{"formula": "CaNiSb2(100)", "sg": "P4/nmm, no. 129", "case": "4.3 Å film", "xc": "r2SCAN", "electron work function [eV]": 4.51}
{"formula": "Cd3ZnSe4", "sg": "P-43m, no. 215", "case": "neutral native Zn interstitial, 32-atom cell, from the pure elements", "xc": "LDA", "energy of formation [eV]": 2.00}
{"formula": "LaFeRuGe2", "sg": "I-4m2", "case": "neutral Ru vacancy, 25-atom cell", "xc": "r2SCAN", "average displacement of first-nearest-neighbor atoms away from the defect site [Å]": -0.135, "maximum host-atom displacement [Å]": 0.142}
{"formula": "LaIrAl2", "sg": "R3m", "case": "Co substituting for Ir, 1 in 16", "xc": "PET-OMat-S (machine-learned potential)", "substitutional energy [eV]": 1.38}
{"formula": "TiV2Co9", "sg": "P4/mmm, no. 123", "case": "neutral vacancy on the Ti sublattice, 48-atom cell, from the pure elements", "xc": "PBEsol", "energy of formation [eV]": 4.55}
{"formula": "BeZn3S4", "sg": "I-42m, no. 121", "xc": "PBEsol", "conduction-band effective mass [m₀]": 0.22}
{"formula": "SrRuTeO6", "sg": "P312, no. 149", "case": "F at the O position, 1 in 18", "xc": "HSE06", "lattice parameter a [Å]": 5.261, "lattice constant c [Å]": 5.371, "average nearest-neighbor distance at the 2-coordinate dopant site [Å]": 2.198, "relative variation of the volume per atom [%]": 1.282}
{"formula": "Ti2Si3", "sg": "Fmmm, no. 69", "case": "vanadium at the Ti position (11-fold site), 1 in 12", "xc": "HSE06", "DOS within ~0.4 eV of E_F [states/eV per atom]": 0.286}
{"formula": "NbFe2Te3", "sg": "P21/m, no. 11", "case": "isolated sheet, 2 layers", "xc": "LDA", "total magnetic moment per atom [μB/atom]": 0.71}
{"formula": "CaInVF6", "sg": "P312, no. 149", "case": "neutral H interstitial defect, 27-atom cell", "xc": "HSE06", "calculated energy gap between occupied and unoccupied states [eV]": 0.090, "total spin magnetic moment of the cell [μB]": 7, "highest spin magnetic moment among all atomic sites [μB]": 2.009}
{"formula": "MgCdTe2", "sg": "Cm", "case": "(010) surface, 6.9 Å film", "xc": "r2SCAN", "VBM depth below vacuum [eV]": 5.75}
{"formula": "SnSi7C2Ge6", "sg": "Imm2, no. 44", "case": "neutral Sn-on-Si antisite (next to 2 C and 2 Ge), 32-atom cell", "xc": "HSE06", "DOS within ~0.4 eV of E_F [states/eV per atom]": 0.134}
{"formula": "Y4InSe3", "sg": "I4/mmm, no. 139", "xc": "WC", "DOS within ~0.4 eV of E_F [states/eV per atom]": 0.313}
{"formula": "NiSi2", "sg": "Fm-3m, no. 225", "case": "Ti at the Si position, 1 in 16", "xc": "HSE06", "DOS within ~0.4 eV of E_F [states/eV per atom]": 0.230}
{"formula": "V10Ge7", "sg": "P-31m, no. 162", "case": "Sb at the Ge position (12-fold site), 1 in 14", "xc": "PBEsol", "DOS within ~0.4 eV of E_F [states/eV per atom]": 0.825}
{"formula": "Mn2CoAl", "sg": "F-43m", "case": "W substituting for Co, 12.5% W", "xc": "SOGGA11", "remark": "doubtful", "total spin magnetic moment of the cell [μB]": 13.09, "highest spin magnetic moment among all atomic sites [μB]": 2.556}